Simulation summary

[MS1] AuGaNb in P63/mmc, hexagonal: density of states within about 0.2 eV of the Fermi energy = 0.581 states/eV per atom
[r²SCAN] Fe4IrTi5 in P4/mmm, tetragonal (remark: doubtful): density of states within about 0.2 eV of the Fermi energy = 0.553 states/eV per atom, near-E_F spin polarization = 5.05 %, G_Hill = 73.38 GPa, Young's modulus (Voigt–Reuss–Hill average) = 155.8 GPa, c11 = 193.3 GPa, c12 = -1.61 GPa
[MS-PBEl] LaLu5IrTe2 in Amm2: density of states within about 0.2 eV of the Fermi energy = 0.775 states/eV per atom
[PBEsol] Al2CoTi in P4/mmm, tetragonal: density of states within about 0.2 eV of the Fermi energy = 0.760 states/eV per atom, mean Fermi speed = 3.182 10⁵ m/s, G_Hill = 90.44 GPa, Young's modulus (Voigt–Reuss–Hill average) = 225.0 GPa, c11 = 254.8 GPa, c12 = 79.75 GPa
[r²SCAN] tetragonal N3Nb4, uniaxial [110] strain of +1.5%: density of states within about 0.2 eV of the Fermi energy = 0.370 states/eV per atom, elastic strain energy = 3.271 meV atom⁻¹, tension-positive uniaxial stress = 5.814 GPa
[r²SCAN] Ga4ScZr in P6/mmm, hexagonal: density of states within about 0.2 eV of the Fermi energy = 0.269 states/eV per atom
[r2SCAN+rVV10] Ir5Ni in P4/mmm, on the lattice of Ir5Pt: density of states within about 0.2 eV of the Fermi energy = 1.105 states/eV per atom
[r2SCAN-L] Au4ScSn in F-43m, cubic: density of states within about 0.2 eV of the Fermi energy = 0.555 states/eV per atom
[SCAN] C3La2V2 in C2/m, monoclinic, constrained to the La2Cr2C3 lattice: density of states within about 0.2 eV of the Fermi energy = 0.510 states/eV per atom
[PBEsol] TaW5Zr4 in P4/mmm, tetragonal, constrained to the TaNb4W5 lattice: density of states within about 0.2 eV of the Fermi energy = 1.255 states/eV per atom, G_Hill = 60.87 GPa, Young's modulus (Voigt–Reuss–Hill average) = 169.0 GPa, c11 = 337.6 GPa, c12 = 203.5 GPa, c13 = 212.1 GPa
[TPSS] Sn3S4Te2 in P-3m1: density of states within about 0.2 eV of the Fermi energy = 0.282 states/eV per atom
[LDA] Bi3In3Pd in I4mm, tetragonal (remark: doubtful): density of states within about 0.2 eV of the Fermi energy = 0.463 states/eV per atom
[LDA] Hf4MoNb4 in I4/mmm, tetragonal, uniaxial [100] strain of +2.4%: density of states within about 0.2 eV of the Fermi energy = 1.488 states/eV per atom
[HSE06] AgIn2Ni in P21/m, monoclinic, constrained to the NiAgSn2 lattice: density of states within about 0.2 eV of the Fermi energy = 0.400 states/eV per atom
[PBEsol] AlPd2Pt2 in I4/mmm, tetragonal, uniaxial [100] strain of +1%: density of states within about 0.2 eV of the Fermi energy = 0.992 states/eV per atom, elastic strain energy = 0.605 meV atom⁻¹, tension-positive uniaxial stress = 1.284 GPa
[PBEsol] Au3Ge in Pm-3m: density of states within about 0.2 eV of the Fermi energy = 0.292 states/eV per atom, mean Fermi speed = 8.974 10⁵ m/s, G_Hill = 8.68 GPa, Young's modulus (Voigt–Reuss–Hill average) = 25.50 GPa, relative energy E_rel (reference: Pmmn structure) = 49.80 meV atom⁻¹, polycrystalline Poisson's ratio ν (Hill average) = 0.469
[HSE06] Pt5Sn2 in P4/mmm, tetragonal, uniaxial [110] strain of +2%: density of states within about 0.2 eV of the Fermi energy = 0.155 states/eV per atom
[r²SCAN] AlAuB4 in P6/mmm, hexagonal: density of states within about 0.2 eV of the Fermi energy = 0.146 states/eV per atom
[LDA] GeNiRuSi in P21, monoclinic (remark: doubtful: the average over energy may be far from the value at the Fermi level itself, and can even change the other way): density of states within about 0.2 eV of the Fermi energy = 0.219 states/eV per atom
[SCAN+rVV10] Cl6NaRb2Sm in Fm-3m, cubic, constrained to the Cs2NaSmCl6 lattice: density of states within about 0.2 eV of the Fermi energy = 0.900 states/eV per atom, near-E_F spin polarization = 100 %, largest atomic spin magnetic moment = 5.065 Bohr magnetons
[r2SCAN+D3(BJ)] S4Te2Ti3 in C2/m, monoclinic: density of states within about 0.2 eV of the Fermi energy = 0.252 states/eV per atom
[r²SCAN] Ti4NiAg in P4/mmm, -1% biaxial strain in the (110) plane: density of states within about 0.2 eV of the Fermi energy = 0.637 states/eV per atom, elastic strain energy = 1.540 meV atom⁻¹, mean in-plane stress σ_∥ (positive = tensile) = -1.682 GPa
[PBEsol] AuCuNiSr in Pm, monoclinic, -0.5% (100) biaxial strain: density of states within about 0.2 eV of the Fermi energy = 0.466 states/eV per atom, elastic strain energy = 0.401 meV atom⁻¹, mean in-plane stress σ_∥ (positive = tensile) = -0.568 GPa
[LDA] Co6TiW in Fm-3m, cubic: density of states within about 0.2 eV of the Fermi energy = 0.947 states/eV per atom
[r²SCAN] Pt in R-3m, rhombohedral, +2% (0001) biaxial strain: density of states within about 0.2 eV of the Fermi energy = 1.898 states/eV per atom, mean Fermi speed = 3.230 10⁵ m/s, mean in-plane stress σ_∥ (positive = tensile) = 5.465 GPa
[r²SCAN] ZrSe2 in R3m, on the lattice of MoSe2: density of states within about 0.2 eV of the Fermi energy = 0.276 states/eV per atom, mean Fermi speed = 2.669 10⁵ m/s
[revTPSS] LaLuO6Ru2 in R3, rhombohedral: density of states within about 0.2 eV of the Fermi energy = 0.492 states/eV per atom, near-E_F spin polarization = -95.36 %, largest atomic spin magnetic moment = 0.817 Bohr magnetons
[PBEsol] Y3Ru2In in P4/mmm, +2% uniaxial strain along [100], other dimensions held: density of states within about 0.2 eV of the Fermi energy = 0.538 states/eV per atom, elastic strain energy = 4.119 meV atom⁻¹, tension-positive uniaxial stress = 3.091 GPa
[r²SCAN] CdIn5Pd2 in Amm2, orthorhombic: density of states within about 0.2 eV of the Fermi energy = 0.339 states/eV per atom
[LDA] GeNSc6Sn in F-43m, cubic: density of states within about 0.2 eV of the Fermi energy = 1.020 states/eV per atom
[r²SCAN] GaPW in C2, monoclinic, biaxially strained by +4.5% in the (001) plane, cell otherwise fixed: density of states within about 0.2 eV of the Fermi energy = 0.305 states/eV per atom, elastic strain energy = 56.68 meV atom⁻¹, mean in-plane stress σ_∥ (positive = tensile) = 12.66 GPa
[OFR2] MAX-phase CGaNb2: density of states within about 0.2 eV of the Fermi energy = 0.439 states/eV per atom